When Nb3Al (space group Pm-3n, no. 223) is calculated with RPBE on rescaled r²SCAN geometries (remark: not checked against measurements), the bulk ballistic conductance per area at 300 K (along [001]) is 0.961 ×10¹⁵ S/m². When Pd2Al3 (space group P-3m1, no. 164) is calculated with RPBE on rescaled r²SCAN geometries (remark: not checked against measurements), the bulk ballistic conductance per area at 300 K (along [2-1-10]) is 0.546 ×10¹⁵ S/m².